We ran r²SCAN on Ga11RhLa (#12) and found that its 5d orbital population per La atom (occupied states) is 2.1, its barycentre of the filled part of the La 5d band referenced to the Fermi energy is -2.62 eV, its 4f orbital population per La atom (occupied states) is 0.2, its barycentre of the filled part of the La 4f band referenced to the Fermi energy is -1.20 eV, its 4d orbital population per Rh atom (occupied states) is 8.4 and its barycentre of the filled part of the Rh 4d band referenced to the Fermi energy is -2.98 eV.
When YPbSbI2 (#156) is calculated with HSE, the calculated band gap is 1.57 eV.
When Zn3PtHf4 (#25) is calculated with r²SCAN, the worst-axis resistivity scaling figure of merit ρ_0 × λ is 47.5 ×10⁻¹⁶ Ω m².
We ran r²SCAN on LiLa2AsO6 (C2/m) and found that its electron density-of-states effective mass is 0.79 m₀, its effective density of states at the conduction band edge at room temperature is 1.8e+19 per cm³, its energy separation to the next conduction band is 0.29 eV, its hole effective mass is 1.9 m₀, its m_dh* is 3.9 m₀ and its N_v at room temperature is 1.9e+20 per cm³.
When GaRh4Y2Si3 (#115) is calculated with r²SCAN, the bare conduction-electron plasma energy E_p is 4.10 eV, the lowest principal unscreened plasma frequency is 2.67 eV, the lowest plasmon frequency is 18.01 eV, the plasmonic FOM (−Re ε/Im ε) at 633 nm is 0.19, the α_s (opaque sample) is 40 % and the visible light transmittance of a 10 nm film is 34 %.
When Al2In5Sc4 (#10) is calculated with r²SCAN, the 3p orbital population per Al atom (occupied states) is 2.3 and the barycentre of the filled part of the Al 3p band referenced to the Fermi energy is -2.91 eV.
We ran r²SCAN on ZrNi6Al (P4/mmm) and found that its bulk modulus K is 195 GPa.
We ran r²SCAN on AlGa2Ta2 (#15) and found that its V_zz(Ta) is 12.4 ×10²¹ V/m², its asymmetry parameter of the electric field gradient at Ta is 0.43, its absolute value of the nuclear quadrupole coupling constant of tantalum is 951 MHz, its max. NQR freq. (Ta) is 200 MHz, its V_zz(Ga) is 4.94 ×10²¹ V/m² and its asymmetry parameter of the electric field gradient at Ga is 0.82.
We ran r²SCAN on Ti2IrPd (P4/mmm) and found that its worst-axis resistivity scaling figure of merit ρ_0 × λ is 33.6 ×10⁻¹⁶ Ω m².
When ferroelectric sodium nitrite is calculated with r²SCAN, the elastic stiffness C44 is 15.1 GPa, the elastic stiffness C55 is 5.3 GPa and the elastic stiffness C66 is 9.9 GPa.
When CaPd3Al (Cm) is calculated with r²SCAN, the reflectance at 450 nm is 50 %, the reflectance at 550 nm is 53 %, the reflectance at 633 nm is 56 % and the reflectance at 650 nm is 57 %.
We ran r2SCAN+U on WCrO4 (#65) and found that its nearest-neighbour bond length d(W–O) is 1.91 Å and its nearest-neighbour bond length d(Cr–O) is 1.97 Å.
When LaNiPdSbAs (P4/nmm) is calculated with r²SCAN, the nearest-neighbour bond length d(Ni–As) is 2.33 Å, the nearest-neighbour bond length d(Ni–Sb) is 2.56 Å, the nearest-neighbour bond length d(Pd–As) is 2.62 Å and the nearest-neighbour bond length d(La–Pd) is 3.22 Å.
We ran r2SCAN+rVV10 on Tl2SeBr2Cl4 (#139) and found that its nearest-neighbour bond length d(Se–Cl) is 2.41 Å, its nearest-neighbour bond length d(Se–Br) is 2.57 Å and its nearest-neighbour bond length d(Tl–Br) is 3.50 Å.
When Zn2Ni3Sc (#191) is calculated with r²SCAN, the free-carrier plasma frequency is 4.41 eV, the Fermi-surface rms average of v_F is 4.20 ×10⁵ m/s, the ρλ is 11.6 ×10⁻¹⁶ Ω m², the lowest plasma frequency ω_p is 3.22 eV, the ω_p,max is 6.13 eV and the best-axis ρλ is 6.99 ×10⁻¹⁶ Ω m².
We ran r²SCAN on 6H-TcBaO3 and found that its calculated min. direct gap is 1.65 eV.
When V3CrNi12 (P4/mmm) is calculated with r²SCAN, the mean atomic volume is 11.0 Å³ per atom.
We ran r²SCAN on AgNO3 (silver nitrate) (#161) and found that its average electron effective mass is 1.50 m₀.
We ran r²SCAN on IrMnCrV (#216) and found that its net magnetic moment μ is 0.73 μ_B/atom.
When arsenopyrite-type rhodium diantimonide is calculated with r2SCAN shifted to the HSE06 gap, the static index of refraction (electronic only) is 5.28, the ε_∞ is 27.9, the optical constant n at 589 nm is 5.12, the long-wavelength refractive-index anisotropy is 0.240, the refractive-index anisotropy at 589 nm is 0.684 and the threshold energy for direct absorption of 1 per micrometer is 0.64 eV.
When Sc3CoGa5 (Amm2) is calculated with r²SCAN, the ΔH_f is -0.60 eV/atom.
When C14H14CdN4O4 (#45) is calculated with r2SCAN+rVV10, the ΔH_f is -0.22 eV/atom.
When Pd4NiW (#15) is calculated with r²SCAN, the magnetisation μ_0M is 0.068 T and the P(E_F) is -16 %.
When CuPr4Br5 (#12) is calculated with r2SCAN+rVV10, the mean Bader effective charge Q_B of Pr is 1.50 e, the mean Bader effective charge Q_B of Cu is -2.05 e and the mean Bader effective charge Q_B of Br is -0.79 e.